The initial uptake of (2,4-dimethylpentadienyl)(ethylcyclopentadienyl)ruthenium with no inhibitor on bare Pt(111) as against amorphous SiO₂ with 4.1 × 10¹⁴ OH/cm² (at 10 Pa precursor) was studied in transition-state theory on rev-vdW-DF2//r2SCAN+rVV10 (no better than guessing on published processes) (remark: this method missed its lab check on sticking probabilities; first steps on ideal surfaces, not a film's selectivity; one patch of a glass that a learned potential made; the slab has a lower form; this approach missed its lab check on selectivity; uptake on Pt(111) may be too high; uptake on SiO2 is rough), where its log10 of the uptake rate ratio of Pt(111) to SiO₂ at 250 °C equals 8.1 and its log10 of the uptake rate ratio of Pt(111) to SiO₂ at 350 °C equals 6.6.